DFT results

potassium germyl (KGeH3) in P21/m by PBEsol => harmonic average of the effective mass of holes over crystal directions 1.433 mₑ, modulus of rigidity (Hill average) 8.33 GPa, VRH-averaged elastic modulus E 20.71 GPa, ν_VRH 0.243, polycrystalline P-wave velocity 3.205 km s⁻¹, polycrystalline transverse sound velocity 1.868 km s⁻¹
SrAc2S2H4 in I4/mmm by PBEsol+D3(BJ)+SOC => harmonic average of the effective mass of holes over crystal directions 0.364 mₑ, modulus of rigidity (Hill average) 44.87 GPa, VRH-averaged elastic modulus E 110.9 GPa, second-order elastic constant C11 152.9 GPa, second-order elastic constant C12 58.25 GPa
BaRhO6I in P312 by PBEsol => harmonic average of the effective mass of holes over crystal directions 3.028 mₑ, modulus of rigidity (Hill average) 39.15 GPa, VRH-averaged elastic modulus E 103.7 GPa, second-order elastic constant C11 192.3 GPa, second-order elastic constant C12 104.4 GPa
LaLuCu2O2S2 in P4mm by PBEsol+U => harmonic average of the effective mass of holes over crystal directions 0.583 mₑ, modulus of rigidity (Hill average) 26.83 GPa, VRH-averaged elastic modulus E 73.50 GPa, second-order elastic constant C11 192.7 GPa, second-order elastic constant C12 52.07 GPa
Mg4TeO3 in P63mc by mBJ => harmonic average of the effective mass of holes over crystal directions 1.244 mₑ
Sc2GaAlN4 in C2/m by LDA => harmonic average of the effective mass of holes over crystal directions 0.568 mₑ
CsKRb2Mg4Bi4 in I4mm by AM05 => harmonic average of the effective mass of holes over crystal directions 0.406 mₑ
Cu2CdIn2Se3S2 in Cm by r2SCAN (remark: doubtful: the gap is so narrow that the bands may be inverted) => harmonic average of the effective mass of holes over crystal directions 0.261 mₑ
NaPbSeCl in R3m by r2SCAN => harmonic average of the effective mass of holes over crystal directions 0.901 mₑ
MgBe3Se4 in P-43m by r2SCAN => harmonic average of the effective mass of holes over crystal directions 0.457 mₑ, highest zone-center phonon frequency of the computed cell 540.5 cm^-1, enthalpy of mixing ΔH_mix from the F-43m end members MgSe and BeSe 73.28 meV atom⁻¹
K2SeCl4 in I4/mmm by vdW-DF2 (remark: doubtful) => harmonic average of the effective mass of holes over crystal directions 5.334 mₑ
SbScF6 in R-3 by EV93 => harmonic average of the effective mass of holes over crystal directions 1.061 mₑ
Tl2HSCl in P4mm by r2SCAN+SOC => harmonic average of the effective mass of holes over crystal directions 0.371 mₑ
Ba3Mg3Sb2AsH3 in R3 by TM => harmonic average of the effective mass of holes over crystal directions 0.518 mₑ
Pb2HfTiO6 in Imm2 by MS0 => harmonic average of the effective mass of holes over crystal directions 1.216 mₑ
AlBAs2 in P-4m2 by r2SCAN => harmonic average of the effective mass of holes over crystal directions 0.232 mₑ